With HSE06+BSE, we obtain for rhombohedral caesium azide (R$\bar{3}$m, rhombohedral) an E$_{b}$ (lowest direct exciton) of 3.497 eV and a lowest bright exciton energy of 3.941 eV. Calculations on rhombohedral As1 B2 Ba1 Bi1 O7 (R3, rhombohedral) with HSE06+BSE yield an E$_{b}$ (lowest direct exciton) of 0.787 eV, a lowest bright exciton energy of 3.969 eV and a n(589 nm) with excitonic effects of 2.050. With HSE06+BSE, we obtain for monoclinic Cs1 F4 K1 O2 W1 (Cm, monoclinic) (under biaxial strain of +1.5% in the (001) plane) an E$_{b}$ (lowest direct exciton) of 3.318 eV. Calculations on antifluorite dirubidium telluride (Fm$\bar{3}$m, cubic) with HSE06+BSE yield an E$_{b}$ (lowest direct exciton) of 0.562 eV and a lowest bright exciton energy of 2.295 eV. Calculations on rhombohedral C2 Mg1 O6 Sr1 (R$\bar{3}$, rhombohedral) with HSE06+BSE yield an E$_{b}$ (lowest direct exciton) of 3.486 eV, a lowest bright exciton energy of 6.303 eV and a n(589 nm) with excitonic effects of 1.676. Calculations on tetragonal Mg5 O7 Zn2 (I4/mmm, tetragonal) (at 5 GPa) with HSE06+BSE yield an E$_{b}$ (lowest direct exciton) of 0.537 eV, a lowest bright exciton energy of 5.168 eV and a n(589 nm) with excitonic effects of 1.841. Calculations on tetragonal Hf2 O8 Si1 Ti1 (I$\bar{4}$m2, tetragonal) with HSE06+BSE yield an E$_{b}$ (lowest direct exciton) of 0.589 eV, a lowest bright exciton energy of 4.938 eV and a n(589 nm) with excitonic effects of 2.095. Calculations on orthorhombic titanium(IV) oxide (Pna2$_{1}$, orthorhombic) with HSE06+BSE yield an E$_{b}$ (lowest direct exciton) of 1.031 eV, a lowest bright exciton energy of 3.978 eV and a n(589 nm) with excitonic effects of 1.958. Experiment gives TiO2 (phase not stated) a refractive index of 2.7. Experiment gives TiO2 (rutile, P42/mnm) an exciton binding energy of 6 meV. With HSE06+BSE, we obtain for trigonal In1 Lu1 O8 W2 (P$\bar{3}$m1, trigonal) (in the unit cell of ScInW$_{2}$O$_{8}$) (remark: doubtful) an E$_{b}$ (lowest direct exciton) of 1.086 eV, a lowest bright exciton energy of 4.002 eV and a n(589 nm) with excitonic effects of 2.046. With HSE06+BSE, we obtain for orthorhombic indium orthotantalate (Cmmm, orthorhombic) an E$_{b}$ (lowest direct exciton) of 0.607 eV and a n(589 nm) with excitonic effects of 2.206. With G0W0+BSE, we obtain for pyrite-type magnesium dioxide an E$_{b}$ (lowest direct exciton) of 3.362 eV, a lowest bright exciton energy of 7.715 eV and a n(589 nm) with excitonic effects of 1.635. Calculations on trigonal Ag1 F6 K1 Ti1 (P312, trigonal) with HSE06+BSE yield an E$_{b}$ (lowest direct exciton) of 2.438 eV and a lowest bright exciton energy of 2.199 eV.